## dissociative electron attachment to gas-phase Ag(NH3) giving Ag⁻ + NH3
B2GP-PLYP-D3(BJ)//ωB97X-D3(BJ) results
remark: not checked against measurements
thermochemical reaction threshold ΔE(0 K): -0.92 eV

## gas-phase dissociative ionization e⁻ + V(NEtMe)2 → V(NEtMe) + NEtMe⁺ (rearranged) + 2 e⁻
r²SCAN-D4//ωB97X-D3(BJ) results
remark: not checked against measurements
thermochemical reaction threshold ΔE(0 K): 8.38 eV